Calculated properties

r2SCAN+rVV10 predicts that MoO2Cl2 adsorbed on a full inhibitor layer of bis(dimethylamino)dimethylsilane (bound by SiMe2(NMe2)2 → SiC4H12N* + C2H6N*; 1.1 per nm²), less one molecule per cell, on bare TiN(100) (1.78 nm² cell) (remark: not checked against measurements; its electronic state is in doubt) has an adsorption energy of the intact molecule, negative when bound of -5.17 eV.
r²SCAN gives a vanadium-on-Si substitution in α-quartz silicon(IV) oxide in P3221 (M_tot = 0 μ_B at q = +1, M_tot = 1 μ_B at q = 0) (remark: such barriers missed their lab check, and real ones can be far lower) a Marcus barrier for electron capture in charge state +1 of 1.92 eV, a classical hole-capture energy barrier from the crossing of the configuration-coordinate curves, initial charge 0 of 0.48 eV and a Marcus hole-capture barrier, q = 0 of 0.40 eV.
collision-limit rate theory on ωB97M-V//ωB97X-D3(BJ) gives the homogeneous gas reaction in which TaBr5 and AlI3 swap ligands to yield TaBr4I and AlBrI2 (remark: not checked against measurements; no saddle was found, and the real rate may be far lower) a log₁₀ of the upper-bound fraction of reactive collisions at 100 °C (infinite-pressure limit) of -0.1, a log₁₀ of the upper-bound fraction of reactive collisions at 200 °C (infinite-pressure limit) of -0.1, a log₁₀ of the upper-bound fraction of reactive collisions at 300 °C (infinite-pressure limit) of -0.1 and a log₁₀ of the upper-bound fraction of reactive collisions at 400 °C (infinite-pressure limit) of -0.1.
RPBE predicts that interstitial B at the metastable form of the coincidence interface of tetragonal MoSi2(110) with O-terminated α-quartz SiO2(0001) (1.59 nm² of interface per solute atom, surface cell ratio 9:7, relative rotation 19°, residual SiO2 strain 4.4% / 4%) (remark: not checked against measurements; an idealized interface, with no sites tried inside the SiO2; the partner has distorted; the clean interface may be only metastable) has a ground-state-site segregation energy from an interstitial site in bulk MoSi2 (negative if energetically favourable) of -2.15 eV.
r2SCAN+rVV10 gives Hf0.5Zr0.5O2 (Pca2₁) doped with Ti at 6.25% of the cation sublattice ((001) film, -1% biaxial strain, Hf15Zr15Ti2O64 SQS cell, homogeneous polarization switching with polar and spacer layers interchanged) (remark: this method missed its lab check; real films switch at far lower fields) a homogeneous-switching coercive field from the path's steepest slope, forward of 14.8 MV/cm and a theoretical intrinsic coercivity from the steepest slope of the polarization-reversal path, backward of 14.9 MV/cm.
r2SCAN on r2SCAN+rVV10 geometries gives a T-phase (P42/nmc) Hf0.5Zr0.5O2 (100) film with 8 layers of metal ions and vacuum on both sides (3.6 x 3.6 x 5.2 Å reference cell for hkl, interleaved Hf and Zr planes, top and bottom surfaces each with 2 H2O adsorbed per 37 Å² cell) (remark: the same calculation in r2SCAN+rVV10 missed its lab check) a γ_surf (mean of both faces, relative to the crystal and free H2O at 0 K) of 0.13 J/m2.
ωB97M-V//ωB97X-D3(BJ) predicts that the reaction SiHBrI2(g) → SiHI2(g) + Br(g) (remark: not checked against measurements) has a dissociation energy at 0 K of 3.73 eV.
scalar-relativistic r2SCAN predicts that a free pair of neutral krypton and molybdenum atoms (classical trajectories on the repulsive branch of the lowest potential curve found, Kr impinging on stationary Mo, laboratory impact energy) (remark: not checked against measurements) has a nuclear stopping cross section per target atom at a projectile energy of 187 eV of 458 eV Å², a nuclear stopping cross section per target atom at a projectile energy of 562 eV of 852 eV Å², a nuclear stopping cross section per target atom at a projectile energy of 1873 eV of 1500 eV Å² and a nuclear stopping cross section per target atom at a projectile energy of 5620 eV of 2350 eV Å².
RPBE predicts that the Σ13 (510)[001] symmetric tilt grain boundary in fluorite NiSi2 (remark: not checked against measurements; a lower structure may exist) has a GB energy of 0.831 J/m2.
GGA-PBEsol gives the step along [011] on the (100) surface of Rh in Fm-3m (unreconstructed, one layer high, from the vicinal (7 -1 1) surface with terraces 9.3 Å wide) (remark: such dipoles came out smaller than the few measured ones) a step dipole per period along the edge (positive values lower the work function) of 0.102 D.
ωB97M-V//ωB97X-D3(BJ) predicts that the gas-phase abstraction Ru(PhEt)(chd) + OH → Ru(cyclo[C(CHCH3)CHCHCHCHCH])(chd) + H2O (PhEt: ethylbenzene, chd: 1,3-cyclohexadiene) (remark: this method missed its lab check on activation energies) has an enthalpy of activation at 298 K (doublet pathway, from separated reactants) of -54.9 kJ mol⁻¹.
harmonic transition-state theory on RPBE//rev-vdW-DF2 gives AlH(acac)* → AlH* + acac* on Ru(0001) (acac: acetylacetonate) a lg(k_fwd/s⁻¹) at 200 °C of -11.5, a lg(k_fwd/s⁻¹) at 300 °C of -7.5, a lg(k_fwd/s⁻¹) at 400 °C of -4.6 and a log10(k_rev/s⁻¹) at 300 °C, per site at unit coverages of 10.9.
harmonic transition-state theory on rev-vdW-DF2 predicts that NH3(a) → NH2(a) + H(a) on the Mo(110) surface with a preadsorbed fluorine density of 7.1 atoms/nm² (supercell area of 1.12 nm²) (remark: this method missed its lab check on clean surfaces' barriers; the barrier may be too high, as the path starts above the reactants' lowest state; the layer rearranges into a higher form than its reference, and a lower one may exist; any barrier to entering the layer is left out) has a log10(sr) at 300 °C, with sr the reactive sticking coefficient without blocking by the layer of -1.8.
PBEsol ΔSCF on r2SCAN+rVV10 geometries gives a C atom (in C12H14Hf; bonded to H, 2 C and Hf; one of 8 alike) of the adsorbed product of the step O-H* + O-Hf(MeCp)2(OMe)* → (O)2Hf(MeCp)2* + MeOH (earlier: Hf(MeCp)2Me(OMe) binds at O-H and loses Me as CH4) on hydroxylated (-111) face of monoclinic-phase HfO2 bearing 2.3 terminal and 2.3 bridging OH groups per square nanometer (adsorbate coverage of 0.76 per nm²) (remark: not checked against measurements; the product may have lower forms) a core-level C 1s binding-energy shift (relative to C bonded to H, 2 C and Hf in gaseous Hf(MeCp)2Me(OMe), 1.42, 1.42 and 2.50 Å from its heavy neighbours) of -0.18 eV.
ωB97X-D3(BJ) gives the transition state of the gas-phase reaction MoOCl4 + B(OH)(OSiH3)2 → MoO(OB(OSiH3)2)Cl3 + HCl (singlet path; second reactant: a molecular model of boron's hydroxyl; surface modeled: silica) a bond-breaking Mo···Cl distance of 2.80 angstrom, a Mayer bond index of the breaking Mo···Cl bond of 0.48, a bond-breaking H···O distance of 1.25 angstrom, a Mayer bond index of the breaking H···O bond of 0.33, a r(Mo–O) for the bond being formed of 2.04 angstrom and a MBO(Mo···O) for the bond being formed of 0.55.
HISS predicts that a single N-for-O substitution in an amorphous oxide with cation composition In:Ga:Zn = 2:1:3 (at an O site originally bonded to In at 2.05 Å, Zn at 2.16 Å, In at 2.28 Å, In at 2.29 Å, Fermi level at the conduction band minimum, against ½N2 and ½O2) (remark: a learned potential made the glass; not checked against measurements, and a related check on crystals missed; a single hole may be bound too weakly; one site in one model) has an energy required to form the defect in charge state 0 of 4.93 eV.
HSE06 at r2SCAN's lattice predicts that S on Si's site next to interstitial O in diamond cubic Si in Fd-3m (charge +2, Cs symmetry, local vibrational mode: the highest of 2, an asymmetric Si-O-Si stretch) has a harmonic wavenumber for a supercell of 64 lattice sites with single-k-point sampling of 1143 cm-1.
r2SCAN ΔSCF on r2SCAN+rVV10 geometries gives a surface Al atom (bonded to 3 O, and to Br of the adsorbate; 0.5 Å above the adsorbate-free surface's top heavy atom) beside reacted HBr (split into Br (on Al) and H (on O)) on bare α-Al2O3(0001) (coverage 0.73 per nm²) (remark: its lab check passed, but had no case like this; other products may be lower) an Al 2p3/2 relative binding energy (substrate line set to zero) of 0.01 eV, a ΔBE_initial(Al 2p3/2) vs. substrate peak of -0.25 eV and an Al 2p3/2 core-level shift from the substrate line (final-state part only) of 0.26 eV.
ωB97M-V/SMD//B3LYP-D4 predicts that Si-Si bond oxidation by H2O2 in water (silicon cluster model SiH2(OH)-SiH2F) (3 extra explicit H2O, [etchant] = 1 M, multistep oxidation pathway) (remark: this method missed its lab check; the change with temperature is unreliable) has a maximum Gibbs energy rise from the reactants or any minimum to a later transition state at 80 °C of 79.0 kJ mol⁻¹ and a lg(k/s⁻¹) per bond from Eyring theory at 80 °C and c(etchant) = 1 mol/L of 1.2.
PBE0-D3(BJ)//ωB97X-D3(BJ) gives the gas-phase dissociation PMe2(NEt2) → PMe2 + NEt2 (remark: not checked against measurements) a dissociation energy at 0 K of 2.76 eV.
DFT-LDA gives polar orthorhombic (Pca21) ZrO2 with Lu on 6.25% of the cation sites and Nb on 6.25% of the cation sites (0 GPa, Zr28Lu2Nb2O64 quasirandom supercell, single configuration) (remark: not checked against measurements) a Hill bulk modulus, BH of 220 GPa and a shear modulus (Voigt–Reuss–Hill average) of 108 GPa.
ωB97M-V/C-PCM//B3LYP-D4 predicts that the aqueous Al(OH)2(H2O)-NHAl(OH)2(H2O) + HF + H3O⁺ reaction (Al–N cleavage, AlN cluster model) (reactants plus 3 explicit H2O, preformed etchant complex conc. 1 M, incoming group attaches to the metal first) (remark: this method missed its lab check; the change with temperature is unreliable; the metal has fewer neighbors than in many solids, so may react far more easily than its film; the metal may hold too few waters; ωB97M-V's barriers on metals are below measured ones; forms with a further bridge, which can be much lower, were left out) has a log10 of the reaction rate per bond in 1/s from the Eyring equation at 80 °C with the preassociated etchant complex at 1 M of 1.2.
r²SCAN gives an In atom (bonded to 6 O at 2.12 to 2.56 Å) in amorphous InGaZnO_x (In/Ga/Zn molar ratio 3/2/1) (defect-free, melt-quenched sample 1) (remark: such values missed their lab check, which had only other elements; a learned potential made the glass; the sign means little, as η is near 1) a ¹¹⁵In nuclear quadrupole coupling constant (C_Q) of 145 MHz and an electric field gradient asymmetry parameter of 0.90.
rev-vdW-DF2 gives atomic carbon incorporated interstitially just below the Si-terminated (110) facet of Mo3Si (C coverage of 1.5 atoms/nm², most favorable site at most 2.15 Å beneath the surface) a wavenumber ν̃ of the lowest of three localised carbon vibrations in a static lattice of 356 cm-1, a frequency ν of the second stiffest of the three localized C modes with the host held fixed of 435 cm-1 and a vibrational wavenumber of C in the frozen host (highest of its three modes) of 878 cm-1.
r2SCAN+rVV10 gives La/Nb co-doped tetragonal Hf0.5Zr0.5O2 (P42/nmc) with 12.5% La and 12.5% Nb on the cation sites (0 GPa, Hf12Zr12La4Nb4O64 quasirandom supercell, single configuration) an average Bader charge of La of 2.16 e, an average Bader charge of Hf of 2.74 e, an average Bader charge of Zr of 2.69 e, an average Bader charge of Nb of 2.83 e and an average Bader charge of O of -1.33 e.
LAK on r2SCAN geometries gives SiGe:P (F-43m, N_P = 7.3×10²⁰ cm⁻³, 3.12% of Si sites) (atomically ordered alloy, neutral dopants on a regular lattice, r2SCAN cell of the dopant-free crystal, SOC off) (remark: not checked against measurements) a host-core-aligned shift of the valence band maximum (VBM) with doping of -0.057 eV, a Bloch spectral weight of the VB edge of 99 %, a P contribution to the valence band maximum of 1.4 %, a dopant-induced CB edge shift (host-core reference) of -0.065 eV, a CBM spectral weight of 95 % and a P character at the bottom of the conduction band of 5.3 %.
RPBE gives atomic N adsorbed on θ-TaN(0001), with a full layer of NH in the places of the next N (1.12 adsorbates per nm²) (remark: an idealized termination; a bond of the surface opens) a minimum N-Ta distance between adsorbate N and surface Ta of 2.11 angstrom.
one-shot HSE06 on r2SCAN+rVV10 orbitals and geometries gives a free-standing (100) film of 7 cation layers cut from body-centred tetragonal (P42/mnm) GaN (clean slab, indexed to a 5.5 × 5.5 × 3.2 Å bulk cell) (remark: not checked against measurements) a γ_surf (mean of both faces) of 1.20 J/m2, an energy difference ΔE relative to the bulk P63mc wurtzite polymorph of 290.8 meV per cation and an energy of the crystal that it was cut from relative to the bulk wurtzite (P63mc) phase of 104.0 meV per cation.
r²SCAN predicts that an O atom (bonded to 2 In and 3 Zn; 3.11 Å from the defect) at an O vacancy holding one H (charge +1; as H on metal; the missing O was bonded to 3 In and 1 Zn; nearest metals In at 2.0 Å, In at 2.3 Å, In at 2.5 Å, Zn at 2.6 Å and Zn at 2.6 Å) in amorphous In-Zn oxide (In:Zn = 1:1) (remark: not checked against measurements; a learned potential made the glass; without the cell's charged background, about 0.2 eV higher per unit of positive charge; with the core hole its sign may differ) has an O 1s binding energy shift without final-state effects, relative to the O average in the defect-free film of -0.06 eV and an initial-state O 1s core-level binding energy shift relative to the same atom in the defect-free structure of -0.10 eV.
HSE gives Cr_Si in beta-trisilicon tetranitride (charge +1, spin 1/2, about Cs symmetry, nucleus: Si with 4 N at 1.72 to 1.76 Å, 2.96 Å from the atom with the most spin, mean of 2 alike) a spin-up minus spin-down electron count in the atom's Voronoi cell of 0.006 electrons, a Ns↑ − Ns↓ in the atom's PAW sphere of 0.002 electrons and a p-projected spin magnetization within the atom's PAW sphere of 0.005 electrons.
transition-state theory on HSE06-D3(BJ)//r2SCAN+rVV10 predicts that the reaction H* + H* → H2(g) (recombinative desorption) at two neighbouring rebonded atoms at a step's foot (Ge-H and Ge-H) on otherwise clean Si(001)-(2×1) with rebonded SB step edges (4.73 nm² supercell) (remark: r2SCAN+rVV10 missed its lab check on barriers; a structure isn't fully relaxed; the steps were kept buckled, though a level form with spins is lower in some methods) has a base-10 logarithm of the barrier-crossing rate constant in s⁻¹ at 400 °C of 1.8, a base-10 logarithm of the barrier-crossing rate constant in s⁻¹ at 600 °C of 4.5, a base-10 logarithm of the barrier-crossing rate constant in s⁻¹ at 800 °C of 6.1 and a base-10 logarithm of the barrier-crossing rate constant in s⁻¹ at 1000 °C of 7.3.
HSE gives a V_O complex with 2 N replacing 2 neighboring O, near the a-Al2O3/a-InGa3Zn2O8 interface (0.3 Å into the a-InGa3Zn2O8 from interface 1) (remark: one site in one model; this method missed its lab check) an isotropic HFCC (14N) of the atom with the largest spin population, charge state +1 of 27.5 MHz.